Relaxed structures from a DFT study of these cases:
- an O vacancy near the interface of amorphous Al2O3 on amorphous InGa3Zn2O8
- an O vacancy with added 2 H near the interface of amorphous Al2O3 on amorphous InGa3Zn2O8

They can include metastable forms and reference structures, such as a clean host or a free molecule. Learned potentials proposed many of the starting structures, and made any amorphous part.

A periodic cell (Al52Ga30H2In10O157Zn20, charge +2), relaxed in r2SCAN:
271
Lattice="11 0 0 0 11 0 0 0 25.3497" pbc="T T T"
O 7.915 9.415 0.234
Ga 8.377 3.91 0.278
O 0.34 9.945 0.322
In 2.537 3.902 0.445
O 5.604 7.171 0.644
Zn 7.615 0.368 0.721
Zn 3.681 0.67 0.699
Ga 9.629 9.125 0.948
Ga 5.564 5.229 0.973
Ga 3.465 7.328 1.028
O 5.84 3.209 1.218
O 3.708 5.455 1.19
O 8.974 5.469 1.174
O 1.553 7.742 1.238
In 0.01 6.21 1.278
O 3.056 2.294 1.66
O 8.977 2.827 1.665
Zn 10.913 2.892 1.734
O 3.336 10.089 1.713
O 0.423 1.027 1.809
Zn 1.487 9.719 1.942
O 6.261 0.351 2.137
O 9.007 10.589 2.135
O 0.812 4.471 2.32
O 9.858 7.808 2.322
Ga 6.006 2.08 2.618
O 6.023 5.503 2.801
Zn 8.324 6.404 2.799
O 3.966 7.811 2.78
O 7.243 8.003 3.022
Ga 10.313 0.394 3.157
Zn 8.627 3.679 3.321
Ga 2.796 2.009 3.422
Ga 5.638 7.266 3.352
Ga 3.878 9.865 3.437
In 7.273 10.009 3.408
O 0.373 9.834 3.599
Zn 4.737 4.559 3.846
O 0.929 6.723 3.847
O 4.618 2.533 3.855
Ga 10.699 8.084 3.944
O 7.227 2.421 3.959
O 2.867 0.346 4.091
Ga 1.253 4.827 4.072
O 9.969 1.837 4.279
Zn 2.77 7.149 4.288
O 8.665 5.237 4.36
O 5.432 9.813 4.405
O 1.733 2.949 4.545
O 3.097 5.224 4.672
O 8.571 10.673 4.918
O 2.959 8.919 4.988
Zn 1.627 10.362 5.102
Ga 8.271 1.506 5.207
O 5.185 7.233 5.156
O 9.89 7.936 5.546
Ga 5.437 2.451 5.559
O 5.839 4.254 5.593
Zn 10.636 2.913 5.805
O 0.464 4.686 5.793
Ga 4.622 8.858 5.946
O 6.627 1.208 6.216
In 7.723 4.986 6.268
Zn 4.708 5.826 6.31
O 8.72 2.862 6.477
In 2.37 3.794 6.489
Zn 10.608 6.289 6.527
In 8.934 9.471 6.595
O 0.517 10.284 6.607
O 3.984 2.395 6.726
O 4.415 10.456 6.979
O 6.881 9.116 7.096
O 1.269 7.037 7.252
O 0.851 2.424 7.367
Ga 6.199 10.795 7.368
O 9.101 5.76 7.584
O 6.2 6.011 7.595
Ga 0.797 8.719 7.621
Zn 1.409 0.569 7.686
O 3.574 5.032 7.692
O 4.076 8.027 7.701
O 8.655 0.138 8.017
O 10.031 8.717 8.237
Ga 4.319 1.851 8.441
In 7.862 2.119 8.351
Zn 2.753 6.672 8.502
Ga 3.708 9.754 8.624
O 5.974 1.074 8.747
In 6.005 7.8 8.684
O 6.933 3.905 8.828
Ga 5.267 4.765 8.812
O 2.974 0.712 8.89
O 1.895 9.427 8.887
Ga 0.173 2.646 9.1
Zn 8.605 4.947 9.276
O 9.457 3.108 9.465
O 0.084 0.807 9.58
Ga 9.402 7.783 9.629
O 5.285 9.613 9.632
O 4.336 3.224 9.666
Ga 9.427 10.895 9.704
O 1.438 3.801 9.765
O 4.777 6.244 9.877
O 7.625 7.551 9.917
Zn 1.697 0.02 10.32
O 1.927 6.79 10.345
O 9.819 6.188 10.413
Zn 6.154 0.117 10.56
O 8.064 0.873 10.555
O 9.814 9.367 10.728
Ga 2.879 3.167 10.783
In 0.586 5.296 11.014
O 2.771 9.802 11.288
Zn 7.644 6.523 11.527
Ga 2.101 8.175 11.519
O 2.226 1.646 11.627
In 8.914 2.556 11.622
Ga 4.303 6.084 11.615
O 7.854 4.416 11.73
O 10.706 3.55 11.974
O 3.276 4.54 11.967
O 5.182 0.764 12.136
Zn 3.479 0.071 12.531
O 5.916 6.093 12.483
Ga 9.893 8.946 12.495
O 3.398 7.372 12.664
O 0.584 8.148 12.692
O 10.153 1.01 12.758
O 8.366 7.894 12.812
Ga 0.932 1.378 13.008
Al 6.742 4.645 13.037
O 0.891 5.467 13.122
Ga 6.021 1.702 13.435
O 7.831 1.951 13.4
O 5.533 3.489 13.506
Al 10.957 4.044 13.651
Zn 3.704 4.077 13.741
O 1.912 10.956 13.695
Al 0.679 6.932 13.978
Ga 8.845 0.53 14.091
O 9.749 9.845 14.094
O 6.978 10.4 14.061
O 1.087 2.778 14.19
Ga 7.433 8.637 14.195
O 7.634 5.477 14.411
Al 3.475 7.448 14.414
H 7.079 6.293 14.607
O 10.241 7.178 14.949
Al 9.343 5.592 15.004
O 4.117 5.87 15.012
O 3.477 9.122 15.024
O 6.207 7.518 15.139
O 1.946 6.852 15.156
O 5.539 1.466 15.266
Al 2.155 10.457 15.362
O 3.247 3.554 15.552
Al 10.096 8.899 15.565
Al 6.554 0.072 15.705
O 8.262 0.515 15.935
Al 2.45 5.25 15.941
Al 1.494 2.578 15.987
O 8.397 8.66 15.958
O 2.414 1.052 16.09
O 0.673 9.598 16.064
Al 4.816 2.867 16.204
Al 5.404 6.135 16.217
O 0.884 4.366 16.286
O 10.809 1.994 16.506
O 5.812 4.347 16.538
O 5.846 9.703 16.523
Al 10.018 3.561 16.714
O 9.12 5.159 16.691
Al 4.219 9.149 16.655
Al 6.934 8.251 16.816
O 8.232 2.945 17.095
O 4.393 7.455 17.156
Al 7.474 4.55 17.292
O 6.867 6.437 17.276
O 2.986 10.114 17.351
Al 8.257 1.265 17.54
O 4.496 2.057 17.695
O 2.78 5.389 17.673
Al 1.228 9.61 17.811
Al 2.877 1.07 17.936
O 1.832 2.647 17.938
O 6.73 0.572 18.195
Al 3.134 6.971 18.331
O 1.72 7.981 18.285
Al 1.347 4.401 18.37
Al 0.153 1.815 18.452
O 10.489 3.564 18.47
O 7.126 8.543 18.536
O 10.489 9.069 18.456
O 1.159 0.22 18.581
O 9.569 0.824 18.605
O 0.22 5.835 18.597
H 9.136 7.845 18.677
O 7.81 4.908 19.042
Al 7.33 6.774 19.031
Al 9.671 5.063 19.136
Al 0.184 7.492 19.125
Al 5.36 1.569 19.19
O 9.109 7.048 19.242
Al 6.576 10.069 19.437
Al 9.663 10.301 19.489
O 3.662 0.832 19.6
O 4.924 9.306 19.683
O 3.622 6.823 19.969
O 6.186 2.94 20.127
O 0.677 1.903 20.241
O 1.957 4.381 20.162
O 6.066 6.395 20.157
O 8.15 10.097 20.288
Al 1.157 0.183 20.527
O 5.983 0.491 20.562
O 2.244 9.742 20.608
Al 6.212 4.675 20.668
Al 3.931 10.409 20.7
O 9.938 4.849 20.829
O 0.444 7.456 20.831
Al 5.097 7.837 20.788
O 10.62 10.38 20.9
Al 3.079 5.515 20.99
Al 1.442 3.051 21.268
O 4.502 4.557 21.424
Al 6.776 1.81 21.509
O 6.481 8.589 21.639
Al 1.93 8.202 21.684
Al 0.276 5.822 21.757
O 8.435 2.4 21.984
O 3.774 8.357 21.968
Al 7.805 9.613 21.962
O 7.33 4.915 22.084
O 2.839 2.461 22.244
Al 9 4.24 22.228
O 2.03 6.292 22.158
O 1.202 0.439 22.319
O 0.584 3.999 22.463
O 4.118 10.997 22.461
Al 4.273 3.364 22.702
Al 10.806 10.241 22.692
O 5.79 2.479 22.842
O 9.279 9.086 22.795
O 7.274 0.168 22.855
O 9.968 6.03 22.95
Al 2.672 0.852 23.077
O 0.994 8.892 23.12
O 5.136 6.448 23.272
Al 8.65 1.483 23.517
Al 6.696 5.818 23.486
Al 5.551 10.849 23.542
Al 9.379 7.504 23.633
Al 4.356 7.952 23.566
O 10.116 0.543 23.929
O 9.368 3.702 23.987
Al 0.127 3.999 24.136
O 7.702 7.146 24.091
O 5.532 9.19 24.172
O 4.157 3.508 24.444
O 2.235 0.591 24.726
O 3.01 8.027 24.682
Al 5.815 2.63 24.787
O 6.722 4.605 24.834
O 5.225 0.907 24.9
O 7.629 1.962 24.895
Al 1.188 8.424 24.854
O 1.01 5.21 25.032
O 10.401 7.753 25.05
O 0.626 2.636 25.141
Al 6.706 8.237 25.116
Al 0.536 0.795 25.288

A periodic cell (Al52Ga30H2In10O157Zn20, charge +2), relaxed in r2SCAN:
271
Lattice="11 0 0 0 11 0 0 0 25.3497" pbc="T T T"
O 7.906 9.391 0.229
Ga 8.334 3.914 0.277
O 0.335 9.932 0.331
In 2.549 3.864 0.367
O 5.538 7.112 0.414
Zn 7.589 0.343 0.688
Zn 3.677 0.668 0.697
Ga 5.557 5.218 0.92
Ga 3.438 7.279 1.002
Ga 9.619 9.109 0.96
O 8.906 5.501 1.134
O 5.877 3.229 1.183
O 3.696 5.412 1.165
O 1.546 7.727 1.242
In 10.979 6.201 1.312
O 3.064 2.307 1.649
O 8.965 2.866 1.681
Zn 10.904 2.888 1.741
O 3.314 10.104 1.72
O 0.423 1.024 1.806
Zn 1.475 9.687 1.952
O 6.251 0.357 2.121
O 9.002 10.586 2.118
O 0.706 4.485 2.389
O 9.844 7.798 2.361
Ga 6.023 2.094 2.594
O 6.018 5.53 2.742
O 3.992 7.801 2.716
Zn 8.298 6.384 2.825
O 7.216 8.016 2.931
Ga 10.313 0.381 3.146
Zn 8.621 3.707 3.349
Ga 2.795 2.031 3.414
Ga 5.639 7.275 3.352
Ga 3.879 9.908 3.43
In 7.268 10.013 3.388
O 0.361 9.823 3.613
O 4.627 2.541 3.83
Zn 4.75 4.565 3.808
O 7.237 2.41 3.944
O 0.942 6.739 3.868
Ga 10.691 8.07 3.987
O 2.863 0.373 4.104
Ga 1.234 4.849 4.104
Zn 2.796 7.15 4.211
O 9.987 1.812 4.28
O 8.626 5.247 4.417
O 5.431 9.817 4.395
O 1.736 2.964 4.553
O 3.109 5.232 4.652
O 2.959 8.92 4.935
O 8.569 10.651 4.903
O 5.169 7.243 5.135
Zn 1.627 10.355 5.096
Ga 8.284 1.492 5.191
Ga 5.442 2.468 5.544
O 5.846 4.263 5.554
O 9.921 7.913 5.612
Zn 10.648 2.909 5.798
O 0.463 4.695 5.831
Ga 4.595 8.859 5.925
O 6.625 1.211 6.188
Zn 4.701 5.804 6.26
In 7.722 4.927 6.4
O 8.748 2.834 6.463
In 2.378 3.781 6.49
In 8.933 9.458 6.595
O 0.588 10.254 6.649
O 4 2.387 6.731
Zn 10.566 6.239 6.657
O 4.4 10.444 6.975
O 6.874 9.128 7.068
Ga 6.185 10.805 7.317
O 0.87 2.426 7.372
O 1.204 6.998 7.421
O 6.177 6.039 7.548
Zn 1.442 0.592 7.673
O 3.58 5.02 7.677
O 4.056 8.028 7.667
Ga 0.79 8.713 7.699
O 9.071 5.738 7.751
O 8.693 0.136 7.963
In 7.89 2.08 8.344
O 10.012 8.783 8.304
Ga 4.339 1.842 8.45
Zn 2.792 6.664 8.511
O 6.905 3.872 8.574
In 6.01 7.806 8.611
Ga 3.715 9.733 8.635
O 5.979 1.029 8.744
Ga 5.267 4.754 8.764
O 2.993 0.681 8.889
O 1.923 9.338 8.992
Ga 0.187 2.63 9.108
O 9.467 3.062 9.451
Zn 8.541 4.915 9.528
O 0.11 0.774 9.566
Ga 9.46 10.813 9.644
O 4.353 3.211 9.683
Ga 9.43 7.738 9.667
O 5.27 9.555 9.671
O 1.471 3.753 9.807
O 4.808 6.233 9.829
O 7.624 7.601 9.889
Zn 1.72 0.003 10.318
O 9.95 6.202 10.428
O 8.088 0.792 10.507
O 2.183 6.7 10.501
Zn 6.16 0.096 10.569
Ga 2.922 3.133 10.836
O 9.822 9.341 10.761
In 0.644 5.267 11.039
O 7.834 4.282 11.412
O 2.769 9.84 11.362
Ga 4.057 6.109 11.492
In 8.931 2.458 11.588
Zn 7.059 7.232 11.614
Ga 2.094 8.219 11.576
O 2.25 1.62 11.675
O 10.682 3.538 11.987
O 3.253 4.493 12.053
O 5.236 0.746 12.175
O 5.773 6.074 12.359
Ga 9.844 9.009 12.546
Zn 3.549 0.054 12.614
Al 6.817 4.686 12.741
O 3.393 7.42 12.721
O 0.543 8.154 12.675
O 10.168 0.958 12.754
O 8.158 8.194 12.852
Ga 0.927 1.209 12.961
O 0.872 5.46 13.156
O 5.696 3.497 13.345
O 7.9 1.955 13.396
Ga 6.09 1.666 13.513
Al 10.836 4.098 13.64
H 1.975 3.135 13.812
Zn 4.079 4.338 13.807
O 1.965 10.944 13.774
Al 0.677 6.958 13.982
O 1.134 2.764 14.125
O 7.651 5.584 14.145
Ga 8.823 0.545 14.18
O 9.76 9.883 14.154
O 6.91 10.588 14.257
H 7.036 6.324 14.418
Ga 7.341 8.829 14.375
Al 3.491 7.505 14.465
Al 9.266 5.683 14.942
O 10.206 7.238 14.889
O 4.141 5.927 15.054
O 3.522 9.158 15.086
O 1.946 6.885 15.159
O 6.184 7.566 15.182
O 5.536 1.597 15.323
O 3.241 3.608 15.505
Al 2.183 10.46 15.47
Al 10.095 8.933 15.631
O 8.364 0.555 15.99
Al 2.428 5.288 15.955
O 8.394 8.715 16.024
Al 6.552 0.278 16.055
O 2.402 1.095 16.132
Al 1.498 2.614 16.095
O 0.682 9.603 16.106
O 0.858 4.388 16.16
Al 4.785 2.938 16.28
Al 5.423 6.221 16.291
O 10.8 2.071 16.468
O 5.811 4.42 16.558
O 9.101 5.276 16.62
O 5.866 9.735 16.64
Al 10.053 3.691 16.69
Al 4.241 9.161 16.742
O 8.307 3.071 16.988
Al 6.979 8.319 16.961
O 4.351 7.459 17.22
Al 7.494 4.624 17.296
O 6.896 6.5 17.337
O 2.954 10.124 17.36
Al 8.349 1.429 17.51
O 2.754 5.388 17.689
O 6.681 0.93 17.844
O 4.381 2.146 17.756
Al 1.192 9.596 17.886
Al 2.852 1.075 17.991
O 1.794 2.697 17.968
O 1.65 7.966 18.35
Al 3.074 6.979 18.401
Al 0.12 1.867 18.486
O 10.466 3.606 18.46
Al 1.373 4.425 18.492
O 10.471 9.136 18.462
O 1.146 0.27 18.585
O 9.548 0.896 18.656
O 0.281 5.812 18.671
O 7.17 8.566 18.669
Al 5.402 1.512 19.108
O 7.77 4.834 19.075
Al 7.483 6.822 19.098
Al 9.678 5.106 19.231
Al 10.944 7.486 19.151
O 9.204 6.879 19.313
Al 9.629 10.32 19.485
O 3.698 0.727 19.595
O 4.829 9.151 19.741
Al 6.528 9.718 19.891
O 3.636 6.753 20.023
O 6.194 2.883 20.112
O 1.997 4.342 20.227
O 6.152 6.408 20.177
O 0.657 1.928 20.267
O 6.097 0.437 20.423
O 8.199 10.122 20.387
Al 1.115 0.199 20.522
Al 6.315 4.645 20.541
O 2.126 9.71 20.565
Al 3.822 10.261 20.7
O 10.011 4.716 20.892
O 0.39 7.423 20.866
Al 5.066 7.671 20.944
O 10.586 10.419 20.921
Al 3.109 5.465 21.053
Al 1.449 3.027 21.318
Al 6.82 1.753 21.439
O 4.567 4.522 21.416
O 6.497 8.754 21.515
Al 1.86 8.178 21.667
Al 0.293 5.788 21.778
O 8.453 2.369 21.963
O 7.35 4.875 22.045
O 3.69 8.463 21.973
Al 7.897 9.65 22.052
O 2.869 2.416 22.226
Al 8.987 4.173 22.222
O 2.045 6.293 22.181
O 1.216 0.432 22.317
O 4.135 10.995 22.419
O 0.683 3.996 22.54
Al 4.33 3.282 22.625
Al 10.823 10.248 22.699
O 5.815 2.363 22.812
O 7.301 0.167 22.881
O 5.22 6.678 22.853
O 9.326 9.066 22.861
O 9.999 5.963 23.011
Al 2.692 0.826 23.064
O 0.985 8.889 23.137
Al 6.662 5.843 23.367
Al 8.696 1.553 23.54
Al 4.323 8.028 23.548
Al 5.562 10.904 23.504
Al 9.403 7.459 23.645
O 10.133 0.559 23.944
O 9.361 3.616 23.981
O 7.682 7.161 23.994
O 5.545 9.226 24.121
Al 0.107 4.024 24.16
O 4.19 3.514 24.372
O 2.239 0.591 24.718
O 6.678 4.63 24.738
O 2.996 7.996 24.674
Al 5.823 2.623 24.751
O 5.217 0.909 24.903
O 7.623 1.97 24.905
Al 1.17 8.41 24.86
O 0.998 5.211 25.083
O 10.387 7.73 25.082
Al 6.704 8.237 25.053
O 0.635 2.647 25.157
Al 0.541 0.793 25.289

A periodic cell (Al52Ga30H2In10O157Zn20, charge +2), relaxed in r2SCAN:
271
Lattice="11 0 0 0 11 0 0 0 25.3497" pbc="T T T"
O 7.866 9.382 0.222
Ga 8.351 3.908 0.252
O 0.279 9.918 0.285
In 2.503 3.921 0.441
Zn 7.564 0.329 0.722
Zn 3.598 0.707 0.719
O 5.594 7.194 0.679
Ga 9.583 9.101 0.936
Ga 5.538 5.238 0.952
Ga 3.442 7.354 0.992
O 5.805 3.209 1.216
O 3.683 5.48 1.163
O 8.94 5.476 1.155
O 1.523 7.738 1.194
In 10.98 6.207 1.276
O 8.958 2.84 1.645
O 2.995 2.326 1.686
Zn 10.905 2.88 1.729
O 3.289 10.106 1.712
O 0.358 1.002 1.781
Zn 1.439 9.715 1.903
O 8.977 10.568 2.13
O 6.264 0.369 2.181
O 0.772 4.476 2.339
O 9.858 7.806 2.337
Ga 6.036 2.109 2.627
O 6.025 5.526 2.779
Zn 8.301 6.421 2.777
O 3.944 7.84 2.756
O 7.251 8.024 3.068
Ga 10.276 0.387 3.163
Zn 8.658 3.726 3.291
Ga 5.626 7.299 3.303
Ga 3.859 9.894 3.425
Ga 2.821 2.051 3.461
In 7.282 10.03 3.458
O 0.367 9.844 3.595
O 0.959 6.747 3.85
O 4.646 2.577 3.864
Zn 4.775 4.602 3.871
O 7.259 2.477 3.966
Ga 10.71 8.086 3.962
O 2.876 0.378 4.106
Ga 1.26 4.855 4.075
O 10.013 1.882 4.268
O 8.72 5.277 4.34
Zn 2.806 7.165 4.288
O 5.417 9.831 4.394
O 1.743 2.975 4.587
O 3.115 5.235 4.668
O 8.653 10.722 4.907
O 2.943 8.946 4.998
O 5.154 7.266 5.123
Zn 1.609 10.391 5.087
Ga 8.332 1.567 5.209
Ga 5.519 2.509 5.546
O 5.922 4.314 5.601
O 10.021 8.005 5.632
Zn 10.731 2.945 5.806
O 0.525 4.746 5.824
Ga 4.609 8.9 5.927
O 6.69 1.235 6.171
In 7.831 5.027 6.263
Zn 4.814 5.883 6.343
O 8.797 2.907 6.501
In 2.462 3.889 6.487
Zn 10.722 6.344 6.613
In 9.103 9.601 6.644
O 4.072 2.475 6.723
O 0.571 10.344 6.651
O 4.508 10.505 6.961
O 7.058 9.211 7.142
Ga 6.285 10.853 7.348
O 0.959 2.511 7.414
O 1.337 7.077 7.448
O 9.201 5.759 7.601
O 6.316 6.068 7.604
Zn 1.505 0.635 7.713
O 3.665 5.109 7.719
O 4.188 8.092 7.7
Ga 0.888 8.788 7.695
O 8.83 0.269 8.054
Ga 4.438 1.944 8.434
In 7.987 2.21 8.425
O 10.138 8.872 8.365
Zn 2.913 6.762 8.61
Ga 3.831 9.823 8.618
O 6.092 1.153 8.723
In 6.149 7.88 8.666
O 3.108 0.797 8.878
Ga 5.391 4.859 8.855
O 2.021 9.549 8.89
O 7.054 3.992 8.95
Ga 0.282 2.743 9.128
Zn 8.751 5.037 9.332
O 0.23 0.897 9.64
O 9.582 3.183 9.589
O 5.41 9.683 9.614
O 4.437 3.317 9.661
Ga 9.578 10.971 9.747
Ga 9.524 7.93 9.765
O 1.456 3.927 9.936
O 4.837 6.361 9.865
O 7.747 7.6 9.934
Zn 1.899 0.112 10.326
O 9.982 6.297 10.439
Zn 6.271 0.182 10.542
O 8.179 0.955 10.577
O 2.166 6.966 10.551
Ga 3.01 3.297 10.794
O 9.897 9.481 10.88
In 0.757 5.551 11.148
O 2.917 9.883 11.338
O 2.297 1.769 11.575
Ga 4.358 6.274 11.629
Zn 7.782 6.606 11.561
In 8.989 2.569 11.734
O 8.13 4.505 11.846
Ga 2.238 8.31 11.822
H 0.519 3.137 11.856
O 3.353 4.676 11.978
O 5.303 0.861 12.086
O 10.802 3.71 12.164
O 6.032 6.103 12.389
Ga 9.931 9.106 12.682
Zn 3.811 10.896 12.683
O 10.361 1.076 12.795
O 3.631 7.538 12.842
Ga 1.149 1.176 12.914
O 8.466 7.928 12.891
O 0.664 8.314 12.916
Al 6.918 4.733 13.058
O 0.935 5.658 13.242
O 5.792 3.45 13.345
Ga 6.225 1.654 13.438
O 8.046 1.887 13.556
Zn 4.093 4.207 13.661
O 2.13 10.91 13.715
O 6.619 10.226 13.938
O 1.315 2.713 14.008
Al 0.103 4.28 14.011
H 2.266 2.949 14.145
Ga 7.266 8.545 14.143
Al 0.792 7.09 14.235
O 9.714 10 14.282
Ga 9.316 0.865 14.497
O 7.438 5.503 14.591
Al 3.869 7.554 14.663
O 4.277 5.75 14.934
O 5.846 7.643 15.048
Al 9.18 5.676 15.087
O 3.505 9.271 15.149
O 5.527 1.395 15.199
O 2.198 6.906 15.235
O 10.274 7.21 15.159
O 3.346 3.439 15.345
Al 2.109 10.414 15.423
Al 6.477 10.918 15.53
Al 5.942 5.861 15.624
O 10.409 2.089 15.74
O 0.998 4.373 15.715
Al 9.921 8.915 15.736
Al 2.645 5.204 15.797
O 8.168 8.531 15.882
O 8.129 0.37 16.012
Al 1.243 2.562 15.956
O 2.128 1.06 16.112
O 0.595 9.602 16.077
Al 4.789 2.73 16.172
O 5.789 4.187 16.436
O 5.778 9.77 16.626
Al 9.502 3.289 16.678
O 8.927 4.96 16.707
Al 6.686 8.208 16.843
Al 4.143 9.273 16.85
O 7.865 2.74 17.12
O 4.248 7.587 17.144
O 6.784 6.373 17.182
Al 7.267 4.432 17.386
O 2.812 10.189 17.431
Al 7.969 1.081 17.639
O 2.758 5.284 17.57
O 4.301 1.98 17.674
O 1.466 2.669 17.836
Al 1.08 9.552 17.847
Al 2.677 1.024 17.94
Al 3.011 6.947 18.185
O 1.512 7.87 18.215
O 10.092 3.311 18.344
O 10.333 9.033 18.333
O 6.525 0.5 18.404
O 9.451 0.737 18.53
Al 1.5 4.387 18.463
O 0.983 0.236 18.618
O 0.219 5.566 18.578
O 7.053 8.502 18.553
Al 10.937 1.796 18.729
Al 7.384 6.769 18.969
Al 10.873 7.324 18.983
O 7.595 4.755 19.1
Al 9.564 4.938 19.097
O 9.136 6.729 19.079
Al 5.172 1.495 19.229
Al 9.56 10.192 19.447
O 4.721 9.305 19.537
O 3.431 0.864 19.648
Al 6.445 9.938 19.576
O 3.546 6.744 19.828
O 6.037 2.847 20.146
O 6.054 6.406 20.105
O 2.068 4.24 20.159
O 8.071 10.204 20.309
O 0.591 1.904 20.356
Al 1.108 0.135 20.54
Al 6.215 4.651 20.557
Al 4.97 7.8 20.584
O 2.169 9.696 20.577
O 5.7 0.403 20.677
O 0.321 7.38 20.698
Al 3.867 10.407 20.708
O 9.915 4.639 20.793
O 10.553 10.339 20.85
Al 3.082 5.504 20.96
Al 1.451 3.027 21.336
O 4.496 4.564 21.439
O 6.353 8.729 21.357
Al 6.642 1.739 21.512
Al 1.814 8.136 21.568
Al 0.182 5.785 21.672
O 3.71 8.25 21.86
Al 7.714 9.611 21.941
O 8.323 2.329 21.97
O 7.27 4.866 22.042
O 1.946 6.27 22.047
Al 8.91 4.148 22.184
O 1.135 0.379 22.327
O 2.82 2.409 22.29
O 0.614 4.022 22.475
O 3.985 10.892 22.524
Al 4.244 3.361 22.711
Al 10.722 10.191 22.655
O 9.184 9.056 22.754
O 7.182 0.131 22.863
O 5.718 2.418 22.877
O 9.896 6.013 22.865
Al 2.591 0.805 23.107
O 0.896 8.814 23.053
O 5.087 6.422 23.337
Al 6.647 5.773 23.444
Al 8.55 1.411 23.498
Al 4.288 7.931 23.477
Al 9.334 7.473 23.589
Al 5.456 10.831 23.55
O 10.035 0.501 23.9
O 9.321 3.697 23.946
O 7.644 7.13 24.015
Al 0.079 3.998 24.119
O 5.515 9.139 24.069
O 4.121 3.503 24.457
O 2.972 8.047 24.634
O 2.156 0.582 24.753
Al 5.765 2.594 24.803
O 6.696 4.596 24.824
Al 1.134 8.399 24.804
O 5.166 0.867 24.935
O 7.58 1.929 24.896
O 0.962 5.203 25.032
O 10.338 7.723 25.024
O 0.557 2.626 25.123
Al 6.663 8.208 25.065
Al 0.448 0.779 25.271
